Simulation summary

formula  symmetry  functional  result
CsAuS3  C2/c  r2SCAN+rVV10 shifted to the HSE06 gap  refractive index in the long-wavelength limit 2.27; high-frequency dielectric constant 5.15; real refractive index (589 nm) 2.41; birefringence Δn at long wavelengths 0.308; Δn(589 nm) 0.380; V_d 11
Tl2PtI5  Fmmm  r2SCAN+rVV10  CIELAB lightness L* 52; CIELAB a* (+ red, − green) 7; CIE 1976 b* coordinate -2; CIE 1976 a,b chroma 7
Cs7Nb(SO4)6  R-3  r2SCAN meta-GGA  O 2p orbital occupancy per atom 4.9; O 2p-band center vs. VBM (occupied states) -2.59 eV
MgAu8  I4/mmm  r2SCAN meta-GGA  average Bader volume per Mg atom 5.5 Å3; average Bader volume per Au atom 18.9 Å3
CaRh6SiSb3  P-6m2  r2SCAN meta-GGA  reflectance (λ = 450 nm) 53 %; reflectance (λ = 550 nm) 49 %; reflectance (λ = 633 nm) 50 %; reflectance (λ = 650 nm) 51 %
Li4Y3NpSe8  R-3m  r2SCAN meta-GGA  minimum Li–Se interatomic distance 2.82 Å; minimum Y–Se interatomic distance 2.86 Å; minimum Np–Se interatomic distance 2.92 Å
C12H16N6O10  P-1  r2SCAN+rVV10  shear modulus G 15.4 GPa; elastic modulus 39.7 GPa; Poisson's ratio (μ) 0.29; calculated density 1.83 g/cm3; modulus of hydrostatic compression 22.9 GPa; A^U 7.9
Sr2HIO6  P1  r2SCAN meta-GGA  electron effective mass 0.65 m0
Sr2HfO4  I4_1/acd  r2SCAN meta-GGA  calculated rate of change of the minimum vertical gap with the natural logarithm of volume -5.09 eV; modulus of hydrostatic compression 127 GPa
Th3In5  Cmcm  r2SCAN meta-GGA  reflectance (λ = 450 nm) 58 %; reflectance (λ = 550 nm) 59 %; reflectance (λ = 633 nm) 58 %; reflectance (λ = 650 nm) 58 %
TaNi5Pt6  Cmmm  r2SCAN meta-GGA  average volume per atom 13.6 Å3/atom
CoIrSb2  P-3m1  r2SCAN meta-GGA  density of states at the Fermi level with spin-orbit coupling 0.51 per eV per atom